{"formula": "(0001)-oriented β-Si₃N₄ with 6.0 NH₂ and 6.0 NH surface species per nm²", "case": "band of the Si-N stretch of NH2 bonded to Si (mixed with the motion of the slab's own bonds; one mode per cell) at the reacting site after the step N-HfCl2(NH2)* + NH3 → N-HfCl(NH2)2* + HCl (earlier: HfCl4 binds at N-H and loses Cl as HCl, then NH3 replaces the grafted group's Cl with NH2, releasing HCl), 1.5 nm² cell", "xc": "r2SCAN+rVV10", "remark": "such values missed their lab check in r2SCAN+rVV10; the product may have lower forms; less sure, as it couples to atoms that were held", "harmonic wavenumber [cm-1]": 826, "harmonic wavenumber with D in place of H [cm-1]": 795}
{"formula": "MoN", "sg": "Pnma, orthorhombic", "case": "solute Ir atoms, rich limits set by the pure elements or spontaneous vacancies, ignoring other compounds", "xc": "optB86b-vdW on r2SCAN geometries", "remark": "the same calculation in r2SCAN missed its lab check; the perfect host can distort, which makes this less sure; this route is in doubt", "equilibrium activation energy of diffusion by Mo vacancies, from its most stable site (Mo-rich) [eV]": 3.56, "equilibrium activation energy of diffusion by Mo vacancies, from its most stable site (N-rich) [eV]": 2.48}